Compound; Symmetry; Method; Result
Ba5LaS6; No. 12; r2SCAN+rVV10; band centre from the Fermi level (filled shells, S 3p) -3.80 eV
CrSO4·3H2O; No. 9; HSE06; calculated band gap 4.49 eV
Cs2SnS3; No. 12; r2SCAN+rVV10; distance to the next valence band 0.00 eV
TiGeF6; No. 225; r2SCAN+U; distance to the next valence band 2.49 eV
SrAgF6; P-1; r2SCAN; "field gradient Vzz (Ag) -17.1 ×10²¹ V/m²; field gradient's asymmetry (Ag) 0.12; field gradient Vzz (Sr) -4.74 ×10²¹ V/m²; field gradient's asymmetry (Sr) 0.44; quadrupole coupling size (Sr) 35.0 MHz; highest NQR line (Sr) 5.74 MHz"
Sn2OF2; No. 12; r2SCAN+rVV10; "bulk over shear modulus 1.65; longitudinal sound speed 2.95 km/s; transverse sound speed 1.71 km/s; mean sound speed 1.90 km/s; Debye temperature 215 K; minimum lattice thermal conductivity 0.52 W/(m K)"
CrMn2Ru5; No. 8; r2SCAN; "plasma frequency 3.47 eV; rms Fermi velocity 2.64 ×10⁵ m/s; resistivity times mean free path 12.6 ×10⁻¹⁶ Ω m²; lowest plasma frequency 2.35 eV; highest plasma frequency 4.15 eV; resistivity times mean free path along best axis 8.82 ×10⁻¹⁶ Ω m²"
V6PtIn; No. 200; r2SCAN; "interband ε2 (0.5 eV) 85; interband ε2 (0.75 eV) 59; interband ε2 (1 eV) 52; interband ε2 (1.25 eV) 46; interband ε2 (1.5 eV) 42; interband ε2 (2 eV) 31"